Simulation summary

Crystal & Symmetry & Method & Result \\
\hline
NiPd3Pt2Si3 & Amm2 & r²SCAN & density of electronic states g(E) within roughly 0.4 eV on either side of the Fermi level 0.199 states/eV per atom; alloy formation enthalpy from the Amm2 parent compounds Pd$_{4}$Pt$_{2}$Si$_{3}$ and Ni$_{4}$Pt$_{2}$Si$_{3}$ -20.81 meV per atom \\
hexagonal Re$_{2}$Ti & P6$_{3}$/mmc, hexagonal & DFT-LDA & density of electronic states g(E) within roughly 0.4 eV on either side of the Fermi level 1.124 states/eV per atom \\